First-principles data

crystal  case  theory  remark  onset of the O K-edge absorption (where the cross-section reaches 0.25 Mb) [eV]  centroid of the O K-edge absorption (over 528 to 548 eV) [eV]  peak energy of the O K-edge absorption (1st of 5 peaks) [eV]  peak energy of the O K-edge absorption (2nd of 5 peaks) [eV]  peak energy of the O K-edge absorption (3rd of 5 peaks) [eV]  peak energy of the O K-edge absorption (4th of 5 peaks) [eV]
a-InGaZnO₄ (low density, 5.53 g/cc)  O atom (neighbours Ga at 1.88 Å (which has 4 O), In at 2.04 Å (4 O), In at 2.07 Å (5 O); 2.35 Å from the defect) at an O vacancy (charge +2; the missing O was bonded to 2 In and 1 Ga; nearest metals In at 2.1 Å, In at 2.5 Å, Ga at 2.6 Å, Ga at 3.2 Å and Zn at 3.6 Å), convolved with a 1 eV broadening function, energies calibrated on the observed peak of ZnO  r²SCAN with a full core hole  such values missed their lab check; a learned potential made the glass; includes a lasting rearrangement of the glass  531.84  538.58  533.5  535.3  537.5  542.4